According to ωB97X-D3(BJ), the product complex of the gas-phase ligand exchange TaH2I3 + AlH3 → TaH3I2 + AlH2I (singlet) has an entropy at 298 K and 1 bar relative to the separated reactants of -147.5 J/(mol K), a Ta-Al distance (additional bond between the two reactants) of 2.74 Å, a Ta-Al Mayer bond order (additional bond between the two reactants) of 0.49, a Ta-H distance (additional bond between the two reactants) of 1.87 Å, a Ta-H Mayer bond order (additional bond between the two reactants) of 0.49 and a H-Al distance (additional bond between the two reactants) of 1.70 Å.

According to ωB97X-D3(BJ), the precursor complex in the gas-phase ligand metathesis of MoF$_5$ with AlH(CH$_3$)$_2$ giving MoHF$_4$ and Al(CH$_3$)$_2$F (spin-1/2 state) has an entropy at 298 K and 1 bar relative to the separated reactants of -186.2 J/(mol K), a Mo-C distance (additional bond between the two reactants) of 2.15 Å, a Mo-C Mayer bond order (additional bond between the two reactants) of 1.03, a total Hirshfeld charge on the first reactant's atoms of -0.21 e and a net spin population on the first reactant's atoms of 1.00.

According to ωB97X-D3(BJ), the reactant complex of the gas-phase insertion Mo((CH3)3CN)2Cl2 + SiCl2 → Mo((CH3)3CN)2(SiCl3)Cl (spin singlet) has an entropy at 298 K and 1 bar relative to the separated reactants of -181.9 J/(mol K), a Mo-Cl distance (additional bond between the two reactants) of 2.62 Å, a Mo-Cl Mayer bond order (additional bond between the two reactants) of 0.46 and a total Hirshfeld charge on the first reactant's atoms of 0.12 e.

At the ωB97X-D3(BJ) level, the entrance-channel complex of the gas-phase WBr5 + Al(CH3)3 → W(CH3)Br4 + Al(CH3)2Br exchange reaction (calculated as a doublet) shows an entropy at 298 K and 1 bar relative to the separated reactants of -164.4 J/(mol K), a total Hirshfeld charge on the first reactant's atoms of 0.29 e and a net spin population on the first reactant's atoms of 0.99.

According to ωB97X-D3(BJ), the reactant complex of the gas-phase reaction Ru(C2H5)Cp(CO)2 + HOSiH2OSiH2OH → Ru(OSiH2OSiH2OH)Cp(CO)2 + C2H6 (singlet; path: proton relay through the neighboring OH; second reactant: a molecular model of a pair of neighbouring silanols; surface modeled: silica) has an entropy at 298 K and 1 bar relative to the separated reactants of -179.9 J/(mol K) and a total Hirshfeld charge on the first reactant's atoms of 0.04 e.

According to ωB97X-D3(BJ), the precursor complex in the gas-phase ligand metathesis of MoO(CH$_3$)$_2$Cl$_2$ with Al(CH$_3$)$_3$ giving MoO(CH$_3$)$_3$Cl and Al(CH$_3$)$_2$Cl (spin singlet) has an entropy at 298 K and 1 bar relative to the separated reactants of -169.0 J/(mol K) and a total Hirshfeld charge on the first reactant's atoms of 0.23 e.

At the ωB97X-D3(BJ) level, an intermediate of the gas-phase reaction Hf(MeCp)2(CH3)2 + HOSiH2OSiH2OH → Hf(OSiH2OSiH2OH)(MeCp)2(CH3) + CH4 (singlet, whose only reacting bonds are the old H-O and the new H-C; path: direct proton transfer from the second OH; second reactant: a molecular model of a pair of neighbouring silanols; surface modeled: silica) shows an entropy at 298 K and 1 bar relative to the separated reactants of -164.8 J/(mol K), a Hf-O distance (additional bond between the two reactants) of 2.01 Å, a Hf-O Mayer bond order (additional bond between the two reactants) of 0.76 and a total Hirshfeld charge on the first reactant's atoms of 0.31 e.

At the ωB97X-D3(BJ) level, an intermediate in the gas-phase ligand-exchange reaction RuOF$_4$ + AlI$_3$ → RuOF$_3$I + AlFI$_2$ (singlet state, after bond formation but before bond cleavage) shows an entropy at 298 K and 1 bar relative to the separated reactants of -161.0 J/(mol K) and a total Hirshfeld charge on the first reactant's atoms of -0.15 e.

At the ωB97X-D3(BJ) level, an oxidative-addition intermediate for W(CO)$_5$(g) + PH$_3$(g) → WH(PH$_2$)(CO)$_5$(g) (singlet state, after bond formation but before bond cleavage) shows an entropy at 298 K and 1 bar relative to the separated reactants of -131.2 J/(mol K) and a total Hirshfeld charge on the first reactant's atoms of -0.08 e.

At the ωB97X-D3(BJ) level, the precursor complex in the gas-phase ligand metathesis of SiH$_3$N(CH$_3$)$_2$ with TiCl$_4$ giving SiH$_2$ClN(CH$_3$)$_2$ and TiHCl$_3$ (spin singlet) shows an entropy at 298 K and 1 bar relative to the separated reactants of -182.8 J/(mol K), a N-Ti distance (additional bond between the two reactants) of 2.33 Å, a N-Ti Mayer bond order (additional bond between the two reactants) of 0.37 and a total Hirshfeld charge on the first reactant's atoms of 0.16 e.

According to ωB97X-D3(BJ), the gas-phase adduct of RhCl3 with Si2H6 preceding oxidative addition to form Rh(SiH3)2Cl3 (calculated as a singlet) (remark: a ground state's spin is unsure) has an entropy at 298 K and 1 bar relative to the separated reactants of -171.3 J/(mol K).

According to ωB97X-D3(BJ), an intermediate of the gas-phase ligand exchange Sc(Me-amd)Cp2 + AlCl3 → ScCp2Cl + Al(Me-amd)Cl2 (singlet, with both the old and the new bonds; Me-amd: N,N'-dimethylacetamidinate) has an entropy at 298 K and 1 bar relative to the separated reactants of -223.4 J/(mol K) and a total Hirshfeld charge on the first reactant's atoms of 0.18 e.

According to ωB97X-D3(BJ), an intermediate of the gas-phase ligand exchange Ni(Me-amd)2 + SiH2Cl2 → Ni(Me-amd)Cl + SiH2ClN(C(CH3)(NCH3))(CH3) (singlet, with both the old and the new bonds; Me-amd: N,N'-dimethylacetamidinate) (remark: spin-contaminated) has an entropy at 298 K and 1 bar relative to the separated reactants of -196.9 J/(mol K), a Ni-Si distance (additional bond between the two reactants) of 2.55 Å, a Ni-Si Mayer bond order (additional bond between the two reactants) of 0.29, a Ni-H distance (additional bond between the two reactants) of 1.64 Å, a Ni-H Mayer bond order (additional bond between the two reactants) of 0.35 and a total Hirshfeld charge on the first reactant's atoms of 0.30 e.

According to ωB97X-D3(BJ), the product complex of the gas-phase abstraction Ru(C2H5)Cp(CO)2 + O → Ru(C2H4)Cp(CO)2 + OH (spin triplet) has an entropy at 298 K and 1 bar relative to the separated reactants of -106.5 J/(mol K), a Ru-O distance (additional bond between the two reactants) of 2.02 Å, a Ru-O Mayer bond order (additional bond between the two reactants) of 0.76, a total Hirshfeld charge on the first reactant's atoms of 0.43 e and a net spin population on the first reactant's atoms of 1.92.

At the ωB97X-D3(BJ) (ωB97X-V for some structures) level, the product complex of the gas-phase abstraction Ni(acac)2 + NH2 → Ni(CH3C(O)CHC(CH2)O)(acac) + NH3 (quartet; acac: acetylacetonate) (remark: a ground state's spin is unsure) shows an entropy at 298 K and 1 bar relative to the separated reactants of -145.0 J/(mol K).

At the ωB97X-D3(BJ) level, the reactant complex of the gas-phase reaction MoO2(acac)2 + C6H5OH → MoO2(OC6H5)(acac) + Hacac (singlet; second reactant: a molecular model of a phenolic hydroxyl; surface modeled: an oxidised carbon mask, or a resist; Hacac: acetylacetone (enol), acac: acetylacetonate) shows an entropy at 298 K and 1 bar relative to the separated reactants of -185.1 J/(mol K) and a total Hirshfeld charge on the first reactant's atoms of 0.04 e.

According to ωB97X-D3(BJ), an intermediate in the gas-phase ligand-exchange reaction Pt(CH$_2$CHCH$_2$)$_2$ + AlH$_3$ → PtH(CH$_2$CHCH$_2$) + AlH$_2$(CH$_2$CHCH$_2$) (singlet state, after bond formation but before bond cleavage) has an entropy at 298 K and 1 bar relative to the separated reactants of -142.3 J/(mol K), a Pt-Al distance (additional bond between the two reactants) of 2.60 Å, a Pt-Al Mayer bond order (additional bond between the two reactants) of 0.39 and a total Hirshfeld charge on the first reactant's atoms of 0.19 e.

According to ωB97X-D3(BJ), the reactant complex of the gas-phase protolysis Ti(N(CH3)2)2Cl2 + CH3OH → Ti(N(CH3)2)2(CH3O)Cl + HCl (spin singlet) has an entropy at 298 K and 1 bar relative to the separated reactants of -167.9 J/(mol K) and a total Hirshfeld charge on the first reactant's atoms of -0.17 e.

At the ωB97X-D3(BJ) level, the reactant complex of the gas-phase protolysis Ga(C2H5)(NH2)2 + NH3 → Ga(NH2)3 + C2H6 (singlet) shows an entropy at 298 K and 1 bar relative to the separated reactants of -142.2 J/(mol K) and a total Hirshfeld charge on the first reactant's atoms of -0.25 e.

According to ωB97X-D3(BJ), the product complex of the gas-phase protolysis Rh(cod)Cp + PH3 → Rh(PH2)(cod) + CpH (singlet; cod: 1,5-cyclooctadiene) has an entropy at 298 K and 1 bar relative to the separated reactants of -175.9 J/(mol K) and a total Hirshfeld charge on the first reactant's atoms of 0.20 e.

According to ωB97X-D3(BJ), the reactant complex of the gas-phase abstraction Cu(Me-amd) + OH → Cu(CH3NC(CH2)NCH3) + H2O (doublet; Me-amd: N,N'-dimethylacetamidinate) has an entropy at 298 K and 1 bar relative to the separated reactants of -134.2 J/(mol K), a Cu-O distance (additional bond between the two reactants) of 1.78 Å, a Cu-O Mayer bond order (additional bond between the two reactants) of 1.06, a total Hirshfeld charge on the first reactant's atoms of 0.37 e and a net spin population on the first reactant's atoms of 0.84.

At the ωB97X-D3(BJ) level, an intermediate of the gas-phase protolysis IrCl(CO)3 + CH3CH(CH3)OH → Ir(CH3CH(CH3)O)(CO)3 + HCl (singlet, whose only reacting bonds are the old H-O and the new Ir-O, off the path) shows an entropy at 298 K and 1 bar relative to the separated reactants of -172.7 J/(mol K) and a total Hirshfeld charge on the first reactant's atoms of -0.12 e.

According to ωB97X-D3(BJ), the reactant complex of the gas-phase oxygen transfer Rh(MeCp) + N2O → RhO(MeCp) + N2 (spin triplet) has an entropy at 298 K and 1 bar relative to the separated reactants of -134.0 J/(mol K), a Rh-N distance (additional bond between the two reactants) of 2.05 Å, a Rh-N Mayer bond order (additional bond between the two reactants) of 0.26, a total Hirshfeld charge on the first reactant's atoms of -0.02 e and a net spin population on the first reactant's atoms of 1.88.

At the ωB97X-D3(BJ) level, a gas-phase ligand-exchange intermediate (reactants IrCl3 + SiH(CH3)3, products IrHCl2 + SiCl(CH3)3) (triplet, whose only reacting bonds are the old Ir-Cl and the new Ir-H) shows an entropy at 298 K and 1 bar relative to the separated reactants of -165.0 J/(mol K), a Ir-Si distance (additional bond between the two reactants) of 2.44 Å, a Ir-Si Mayer bond order (additional bond between the two reactants) of 0.72, a total Hirshfeld charge on the first reactant's atoms of -0.21 e and a net spin population on the first reactant's atoms of 1.96.

According to ωB97X-D3(BJ), the precursor complex in the gas-phase ligand metathesis of TaH(CH$_3$)$_3$Cl with AlH$_3$ giving TaH$_2$(CH$_3$)$_3$ and AlH$_2$Cl (spin singlet) has an entropy at 298 K and 1 bar relative to the separated reactants of -158.7 J/(mol K), a Ta-Al distance (additional bond between the two reactants) of 2.83 Å, a Ta-Al Mayer bond order (additional bond between the two reactants) of 0.45, a H-Al distance (additional bond between the two reactants) of 1.69 Å, a H-Al Mayer bond order (additional bond between the two reactants) of 0.46 and a total Hirshfeld charge on the first reactant's atoms of 0.03 e.

At the ωB97X-D3(BJ) level, the RhCl(CO)$_2$···Si(CH$_2$CHCH$_2$)(CH$_3$)$_3$ product complex formed by gas-phase ligand exchange between Rh(CH$_2$CHCH$_2$)(CO)$_2$ and SiCl(CH$_3$)$_3$ (spin singlet) shows an entropy at 298 K and 1 bar relative to the separated reactants of -171.2 J/(mol K) and a total Hirshfeld charge on the first reactant's atoms of 0.24 e.

At the ωB97X-D3(BJ) level, the reactant complex of the gas-phase ligand exchange TaCp(CO)4 + Al(CH3)3 → Ta(CH3)(CO)4 + Al(CH3)2Cp (singlet) shows an entropy at 298 K and 1 bar relative to the separated reactants of -175.3 J/(mol K), a O-Al distance (additional bond between the two reactants) of 2.18 Å, a O-Al Mayer bond order (additional bond between the two reactants) of 0.28 and a total Hirshfeld charge on the first reactant's atoms of 0.23 e.

At the ωB97X-D3(BJ) level, the reactant-side complex (gas-phase oxidative addition, RhCl(CO)$_2$ + HF → RhHClF(CO)$_2$) (spin singlet) shows an entropy at 298 K and 1 bar relative to the separated reactants of -140.7 J/(mol K), a Cl-H distance (additional bond between the two reactants) of 1.98 Å, a Cl-H Mayer bond order (additional bond between the two reactants) of 0.19 and a total Hirshfeld charge on the first reactant's atoms of -0.03 e.

At the ωB97X-D3(BJ) level, the entrance-channel complex of the protolysis SnCl$_4$(g) + HN(CH$_3$)$_2$(g) → Sn(N(CH$_3$)$_2$)Cl$_3$(g) + HCl(g) (spin singlet) shows an entropy at 298 K and 1 bar relative to the separated reactants of -163.3 J/(mol K) and a total Hirshfeld charge on the first reactant's atoms of -0.26 e.

At the ωB97X-D3(BJ) level, the GaF$_3$···CH$_3$CH$_2$OH precursor complex on the gas-phase protolysis pathway to Ga(CH$_3$CH$_2$O)F$_2$ + HF (spin singlet) shows an entropy at 298 K and 1 bar relative to the separated reactants of -149.4 J/(mol K) and a total Hirshfeld charge on the first reactant's atoms of -0.33 e.

At the ωB97X-D3(BJ) level, an intermediate of the gas-phase ligand exchange InH2Cl + BH3 → InH3 + BH2Cl (singlet, with both the old and the new bonds) shows an entropy at 298 K and 1 bar relative to the separated reactants of -134.3 J/(mol K), a In-B distance (additional bond between the two reactants) of 2.67 Å, a In-B Mayer bond order (additional bond between the two reactants) of 0.15 and a total Hirshfeld charge on the first reactant's atoms of 0.23 e.

At the ωB97X-D3(BJ) level, the VOCl$_3$···N$_2$H$_4$ precursor complex on the gas-phase protolysis pathway to VO(NH$_2$NH)Cl$_2$ + HCl (spin singlet) shows an entropy at 298 K and 1 bar relative to the separated reactants of -158.8 J/(mol K) and a total Hirshfeld charge on the first reactant's atoms of -0.29 e.